an O vacancy near the interface of amorphous ZrO2 on amorphous SiO2, 0.3 Å into the amorphous ZrO2 from interface 1 | DFT-r2SCAN (remark: one site in one model; one charge is only metastable; the glass itself may hold the carrier; the same calculation in HSE06 missed its lab check) | defect level (-1/-2) above E_V of a-ZrO2 4.00 eV
complex of one oxygen vacancy and 2 hydrogen atoms near the a-ZrO2/a-Al2O3 interface, 0.1 Å into the a-Al2O3 from interface 1 | DFT-r2SCAN (remark: one site in one model; one charge is only metastable; the passivant doesn't stay bonded at the defect; includes a wider rearrangement of the stack; the same calculation in HSE06 missed its lab check) | defect level (+4/+3) above E_V of a-ZrO2 5.08 eV